Computed values

According to transition-state theory on rev-vdW-DF2//r2SCAN+rVV10, MoCl5 adsorbed on a full inhibitor layer of acetic acid (bound by AcOH + OH* → C2H3O2* + H2O; 3.4 per nm²), less one molecule per cell, on amorphous SiO2 with 4.1 OH per nm² (1.45 nm² cell, gas at 10 Pa) (remark: not checked against measurements; one patch of a glass that a learned potential made; the slab has a lower form; with estimated vibrations) has a log10 of the equilibrium fractional coverage by the intact molecule at 400 °C, ignoring reactions of -6.7.
At the r2SCAN level, Cu3Au-type Cu$_{3}$Pd (remark: not checked against measurements) shows an electron-phonon coupling strength λ of 0.130, a transport lambda from the Eliashberg transport spectral function, 2∫α²_trF(ω)/ω dω of 0.129 and a logarithmic mean phonon energy, ω$_{log}$ of 16.0 meV.